We ran HSE06 hybrid DFT on the C–S complex (C<sub>O</sub>–S<sub>O</sub>) in baddeleyite-type HfO<sub>2</sub> (most stable geometry for each charge state) (remark: the supercell may bias an open shell's anisotropy; not checked against measurements) and found that its sensitivity of the defect formation energy to biaxial tensile strain in the (001) plane, charge state +1, electron chemical potential at the VBM is -237 meV/% and its rate of change of formation energy with axial tensile strain, stress applied along [100] only, charge +1, electron chemical potential at the valence band maximum is -47 meV/%.

When Nb_n (n = 2) on O-precovered Ru(0001) (¼ ML O in hcp hollows, 2×2 periodicity) (lowest-energy configuration found, surface reaction allowed) is calculated with r2SCAN+rVV10 (remark: it reacts with the surface, and a lower structure may well be missing; the slab's magnetism may be an artefact), the shortest Nb-Nb distance in the cluster is 3.04 Å, the minimum distance to surface O atoms is 1.80 Å, the cluster charge by Bader (QTAIM) partitioning is 3.72 e, the net spin magnetisation of the cluster by Hirshfeld partitioning is 0.0 Bohr magnetons and the binding energy of the cluster to the surface, relative to the free cluster in the same frozen geometry (positive if bound) is 15.01 eV.

We ran rev-vdW-DF2//r2SCAN+rVV10 on the ligand transfer Cl* + Hdmae → dmae* + HCl (dmae = 2-dimethylaminoethoxide), which hands dmae to a top Ni atom (originally bonded to 5 Cl) on NiCl2(10-14) (1.44 nm² cell) (remark: not checked against measurements) and found that its adsorption energy before reaction (negative if bound) is -1.32 eV, its reaction energy from the separated reactants to the adsorbed products, before desorption is -0.59 eV and its reaction energy from the separated reactants to the separated products, in the surface's lowest form found is -0.58 eV.

When a Tc substitutional on Ti (Tc<sub>Ti</sub>) in tetragonal SrTiO<sub>3</sub> (I4/mcm) (charge 0, spin 3/2, about C1 symmetry, nucleus: O with 2 Ti at 1.90 to 2.01 Å and 2 Sr at 2.67 to 2.70 Å, 4.3 Å from the atom with the most spin, mean of 4 alike) is calculated with HSE06 hybrid DFT (remark: some of the distortion may be the host's own), the ¹⁷O isotropic hyperfine coupling constant is -0.18 MHz, the A<sub>dip</sub>(¹⁷O) (A∥ = A<sub>iso</sub> + 2A_dip) is -0.33 MHz, the ¹⁷O quadrupole coupling constant is -1.09 MHz, the electric field gradient asymmetry parameter is 0.09, the ∫(ρ↑ − ρ↓) dV over the atom's Voronoi cell is 0.004 electrons and the PAW-sphere p spin population of the atom is 0.003 electrons.

We ran HSE06 ΔSCF on r2SCAN+rVV10 geometries on an N atom (in a molecule with no bond to the surface; bonded to C and Mo; one of 2 alike) of intact adsorbed Mo(NtBu)2(NMe2)2 on α-cristobalite SiO<sub>2</sub>(101) surface with 4.9 single silanol groups per nm² (at a coverage of 0.61/nm²) (remark: its lab check passed, but had no case like this) and found that its N 1s core-level binding energy (CLBE, from the surface's pre-adsorption vacuum level, aligned to one measured peak) is 403.20 eV.

We ran PBEsol on rescaled r2SCAN geometries on an extra He atom in amorphous Ti35Si22N43 (in one cell, at the highest saddle of the easiest endless path, with nearby atoms Si 1.95, N 1.97, N 1.99, Si 2.09, N 2.25, Ti 2.34, Ti 2.93 Å away, without zero-point energy) (remark: not checked against measurements; for H in metallic glasses such barriers are mostly above the measured ones; a learned potential made the glass) and found that its activation energy of permeation per atom, from He gas is 2.55 eV and its activation energy for diffusion Q<sub>d</sub> is 2.05 eV.

When HF/H<sub>3</sub>O⁺ cleavage of the Si-O bond in Si(CH<sub>2</sub>OH)(OH)<sub>2</sub>-OSiH<sub>3</sub>, a cluster model of a low-k film or silane monolayer, in aqueous solution (with 3 extra water molecules treated explicitly, 1 mol L⁻¹ preassembled etchant, via an associative pathway) is calculated with ωB97M-V/SMD//B3LYP-D4 (remark: this method missed its lab check), the Gibbs free energy barrier at 25 °C (largest rise from the reactants or any preceding minimum) is 47.3 kJ/mol and the log10(k<sub>Eyring</sub>/s⁻¹) per bond at 25 °C with 1 mol/L pre-associated etchant is 4.5.

When the gas-phase conversion of TiHI<sub>3</sub> to TiH<sub>2</sub>I<sub>2</sub> via protonolysis by H<sub>2</sub> with release of HI is calculated with collision-limit rate theory on CCSD(T)//ωB97X-D3(BJ) (remark: the same calculation in ωB97M-V missed its lab check on rates; no saddle was found, and the real rate may be far lower; the pair may lose H2 instead), the upper bound on log10 k<sub>HPL</sub> at 100 °C (k in cm³/molecule/s) is -34.4, the upper bound on log10 k<sub>HPL</sub> at 200 °C (k in cm³/molecule/s) is -28.6, the upper bound on log10 k<sub>HPL</sub> at 300 °C (k in cm³/molecule/s) is -24.8 and the upper bound on log10 k<sub>HPL</sub> at 400 °C (k in cm³/molecule/s) is -22.2.